According to PBE, W substituting for Sc (site 2 of 2) in Sc6CdIn (P-6m2) (1 in 18) (remark: doubtful: it includes the strain energy of another functional's geometry) has a substitution energy of 1.16 eV.
According to PBEsol, tin replacing aluminum in lithium metaaluminate (P4₁2₁2) (1 out of 8) has a substitution energy of 5.83 eV.
At the PBE level, selenium replacing antimony (next to 1 Ga and 3 In) in In₂GaAsSb₂ (P3m1) (1 out of 8) (remark: doubtful: it includes the strain energy of another functional's geometry) shows a substitution energy of -0.68 eV.
At the PW91 level, antimony replacing silicon in beta-trisilicon tetranitride (1 out of 12) (remark: doubtful: it includes the strain energy of another functional's geometry) shows a substitution energy of 6.87 eV.